First-principles data

- free-standing (001) slab of monoclinic (P21/c) HfO2 with 6 cation layers, 2×1 cell, bare, doped with 2 Sc for Hf and 1 O vacancy per 53 Å² cell, dopants in the outermost cation layer: LDA on r2SCAN+rVV10 geometries (remark: the same calculation in r2SCAN+rVV10 missed its lab check) segregation energy from the film's middle (negative if favorable) -1.036 eV per Sc
- unsupported (001) nanosheet comprising 6 cationic layers of orthorhombic Pca21-ZrO2, polar axis c, 1×2 cell, with 2 × (OH⁻ added on the positive face and H⁺ added on the negative face), doped with 2 Sc for Zr and 1 O vacancy per 53 Å² cell, dopants in the outermost cation layer at the polarization's negative face: r2SCAN+rVV10 (remark: this method missed its lab check; the doped film is only metastable with the dopants in the middle; includes a lasting rearrangement of the host with the dopants in the middle; includes a rearrangement of a face with the dopants in the middle) segregation energy from the film's middle (negative if favorable) -0.389 eV per Sc
- unsupported (100) nanosheet comprising 6 cationic layers of orthorhombic Pca21-Hf0.5Zr0.5O2, polar axis c, Hf and Zr in alternate planes, 1×2 cell, bare, doped with 2 Sc for Hf and 1 O vacancy per 51 Å² cell, dopants in the second cation layer at the face with the lower vacuum level before doping: r2SCAN+rVV10 (remark: this method missed its lab check; the doped film is only metastable; the doped film is only metastable with the dopants in the middle; includes a rearrangement of a face with the dopants in the middle) segregation energy from the film's middle (negative if favorable) -0.100 eV per Sc